{"compound": "antifluorite magnesium plumbide", "system": "at 4 gigapascals", "method": "MS2", "calculated band gap [eV]": 0.0}